Calculated properties

PBEsol gives AlPt2SbZr2 [I-42d] an atomic volume of 20.4 Å3/atom.